DFT results

We ran DFT-r2SCAN on H_i in the interfacial region of Si2N2O on Si(001) (0.5 Å into Si from interface 1, 1 Si bonds at q = +1, 1 Si bonds at q = -1) (remark: one site in one model; includes a wider rearrangement of the stack; not converged with the cell's size; the same calculation in HSE06 missed its lab check) and found that its U_eff (q = 0) is -0.36 eV. We ran rev-vdW-DF2 on r²SCAN+rVV10 geometries on the reaction La-O + CH3OH → La-OCH3 + H-O of one molecule with one La-O bond in amorphous LaAlO3 (at one 2.64 Å bond picked as typical, with the attacked La bonded to 7 O, and the leaving O to 2 Al and 1 La at angles of 92° and 113° to the bond) (remark: not checked against measurements; a learned potential made the glass; other bonds change too; the search is unsure in glasses with a metal) and found that its pre-reaction complex (PRC) formation energy from the free gas molecule and the empty glass host is 1.89 eV. When an O atom (bonded to 1 In and 2 Ga at 1.85 to 2.17 Å) in amorphous In-Ga oxide (In:Ga = 1:2) (defect-free, quenched sample 4) is calculated with r²SCAN with semicore states (remark: such values missed their lab check; a learned potential made the glass), the C_Q(¹⁷O) is 5.17 MHz. When an O atom (bonded to 2 Ga and 1 Zn; 2.67 Å from the defect) at interstitial H (charge +1; as a hydroxyl; nearest metals Ga at 2.4 Å, Ga at 2.5 Å, Zn at 2.8 Å, Zn at 2.8 Å and Ga at 3.0 Å) in amorphous oxide of Ga and Zn in the atomic ratio 1:1 is calculated with HSE06 on r²SCAN geometries (remark: such values missed their lab check; a learned potential made the glass), the C_Q(¹⁷O) is 5.37 MHz.